{"formula": "ZnGa2S4", "sg": "I-42m", "xc": "PET-OMat-S+D3(BJ) (machine-learned potential)", "volume [Å3/atom]": 20.4}